Simulation summary

Mg2Cr3TiS8 (space group R-3m) was studied in DFT (r2SCAN), where its modulus of rigidity (G) equals 30 GPa and its E equals 82 GPa.
Al11O15N (space group P1) was studied in DFT (r2SCAN), where its modulus of rigidity (G) equals 128 GPa and its E equals 322 GPa.
Within DFT (r2SCAN), Ti6GaC3 (space group P21/m) is found to have a modulus of rigidity (G) of 82 GPa and an E of 209 GPa.
MnCo2Sn3 (space group Cmmm) was studied in DFT (r2SCAN), where its modulus of rigidity (G) equals 59 GPa and its E equals 147 GPa.
olivine-type Mn2SiS4 (space group Pnma) was studied in DFT (r2SCAN), where its modulus of rigidity (G) equals 31 GPa and its E equals 80 GPa.
Sr3MgSb2O9 (space group P-3m1) was studied in DFT (r2SCAN), where its modulus of rigidity (G) equals 96 GPa and its E equals 236 GPa.
ordered Mg0.25Zn0.75O (space group Cm) was studied in DFT (r2SCAN), where its modulus of rigidity (G) equals 44 GPa and its E equals 120 GPa.
NaGeSbO5 (space group C2/c) was studied in r2SCAN+rVV10, where its modulus of rigidity (G) equals 50 GPa and its E equals 131 GPa.
Within DFT (r2SCAN), Nb4AlC2 (space group Cmcm) is found to have a modulus of rigidity (G) of 114 GPa and an E of 291 GPa.
Within DFT (r2SCAN), orthorhombic BaSi2 is found to have a modulus of rigidity (G) of 21 GPa and an E of 51 GPa.
SiPo (space group R3m) was studied in r2SCAN+rVV10, where its modulus of rigidity (G) equals 31 GPa and its E equals 73 GPa.
AgRhS2 (space group P2_1/m) was studied in DFT (r2SCAN), where its modulus of rigidity (G) equals 25 GPa and its E equals 70 GPa.
NaAsTe2 (space group C2) was studied in r2SCAN+rVV10, where its modulus of rigidity (G) equals 10 GPa and its E equals 27 GPa.
Within DFT (r2SCAN), orthorhombic MnAl6 is found to have a modulus of rigidity (G) of 69 GPa and an E of 165 GPa.
Tl2TeBr4 (space group I4/mmm) was studied in r2SCAN+rVV10, where its modulus of rigidity (G) equals 9 GPa and its E equals 22 GPa.
Within DFT (r2SCAN), infinite-layer SrCuO2 is found to have a modulus of rigidity (G) of 74 GPa and an E of 185 GPa.